formula & symmetry & functional & result \\
\hline
CdSnSe2 & P4mm & rev-vdW-DF2 & density of states within about 0.2 eV of the Fermi level 0.218 states/eV per atom; mean Fermi velocity 4.472 10⁵ m/s \\
Au10SnBi & #5 & MACE-MPA-0 (machine-learned potential) & shear modulus (Hill average) 9.63 GPa; Young's modulus (Hill average) 28.02 GPa \\